According to DFT-r2SCAN, an O atom (bonded to 4 In; 2.27 Å from the defect) at an O vacancy (charge +2; the missing O was bonded to 4 In; nearest metals In at 2.0 Å, In at 2.6 Å, In at 2.6 Å, In at 2.7 Å and In at 3.6 Å) in amorphous In-Ga-Zn oxide (In:Ga:Zn = 4:1:1) (remark: not checked against measurements; a learned potential made the glass; includes a lasting rearrangement of the glass; without the cell's charged background, about 0.2 eV higher per unit of positive charge; with the core hole its sign may differ) has an O 1s binding energy shift in the initial-state approximation, relative to the O mean in the pristine film of 0.63 eV and an O 1s BE shift (initial state only, same atom, defective minus pristine) of 0.49 eV.
According to DFT-r2SCAN, an O atom (bonded to 3 In; 3.87 Å from the defect) at interstitial H (charge -1; as H on metal; nearest metals In at 1.8 Å, Zn at 1.9 Å, Ga at 2.7 Å, Zn at 2.8 Å and In at 3.6 Å) in amorphous In-Ga-Zn oxide (In:Ga:Zn = 2:1:2) (remark: not checked against measurements; a learned potential made the glass; usually not the lowest form at this charge; includes a lasting rearrangement of the glass; without the cell's charged background, about 0.2 eV higher per unit of positive charge; with the core hole its sign may differ) has an O 1s binding energy shift in the initial-state approximation, relative to the O mean in the pristine film of -0.18 eV and an O 1s BE shift (initial state only, same atom, defective minus pristine) of 0.15 eV.
According to DFT-r2SCAN, an O atom (bonded to 2 In and 2 Zn; 2.53 Å from the defect) at an O vacancy (charge +2; the missing O was bonded to 1 In and 3 Zn; nearest metals Zn at 1.8 Å, In at 2.5 Å, Zn at 2.5 Å, Zn at 2.6 Å and In at 3.3 Å) in amorphous indium-zinc oxide (1:2 In:Zn) (remark: not checked against measurements; a learned potential made the glass; includes a lasting rearrangement of the glass; without the cell's charged background, about 0.2 eV higher per unit of positive charge; with the core hole its sign may differ) has an O 1s binding energy shift in the initial-state approximation, relative to the O mean in the pristine film of 0.45 eV and an O 1s BE shift (initial state only, same atom, defective minus pristine) of 0.08 eV.
According to DFT-r2SCAN, an O atom (bonded to 1 In, 1 Ga and 2 Zn; 2.50 Å from the defect) at an O vacancy with one H 3.7 Å away (charge -1; as H on metal; the missing O was bonded to 1 Ga and 3 Zn; the metals nearest to the vacant site are Ga at 1.3 Å, Ga at 1.7 Å, Zn at 2.3 Å, Zn at 3.3 Å and Zn at 3.4 Å) in amorphous In-Ga-Zn oxide (In:Ga:Zn = 1:3:6) (remark: not checked against measurements; a learned potential made the glass; metals trap two of the electrons, and in HSE06 such forms are almost never as stable as charge +1; without the cell's charged background, about 0.2 eV higher per unit of positive charge; with the core hole its sign may differ) has an O 1s binding energy shift in the initial-state approximation, relative to the O mean in the pristine film of 0.16 eV and an O 1s BE shift (initial state only, same atom, defective minus pristine) of 0.01 eV.